Task: estimate the RPBE//r2SCAN+rVV10 result for the reaction Hf(acnac)2* + 2 F* → Hf vacancy + HfF2(acnac)2(g) (acnac = 4-iminopent-2-en-2-olate) at a top Hf atom (originally bonded to 6 F; already out on the surface, 6.3 Å from its lattice site) on fluorinated (-111) surface of monoclinic HfO2 with 18.3 F atoms per nm² (in a rebuilt form of the surface, 1.31 nm² cell) (remark: not checked against measurements; the surface has many rebuilt forms, and lower ones may exist; the surface is metastable, as it has a lower form).
Answer: desorption energy of the etch product 0.44 eV